- NaPdSb (Cmcm): DFT-r2SCAN magnetic moment 0.00 μB/atom
- melilite-type distrontium magnesium disilicate: DFT-r2SCAN magnetic moment 0.00 μB/atom
- CsNb2HO5 (P2): DFT-r2SCAN magnetic moment 0.00 μB/atom
- RhPdP3Se (Pc): DFT-r2SCAN magnetic moment 0.00 μB/atom
- tetragonal CsLi$_{2}$BaCl$_{5}$ (No. 123): r2SCAN+rVV10 magnetic moment 0.00 μB/atom
- tetragonal KNi$_{2}$As$_{2}$ (No. 139): DFT-r2SCAN magnetic moment 0.00 μB/atom
- cubic ThRu$_{2}$Al (No. 225): DFT-r2SCAN magnetic moment 0.00 μB/atom
- tetragonal Au$_{2}$Pb$_{3}$Bi (No. 115): DFT-r2SCAN magnetic moment 0.00 μB/atom
- CaMg2Cd2 (P4/mbm): DFT-r2SCAN magnetic moment 0.00 μB/atom
- orthorhombic nickel diphosphide (NiP$_{2}$) (No. 62): DFT-r2SCAN magnetic moment 0.00 μB/atom
- tetragonal TaSiAs (No. 129): optB86b-vdW magnetic moment 0.00 μB/atom
- LuTeI (Cmcm): r2SCAN+rVV10 magnetic moment 0.00 μB/atom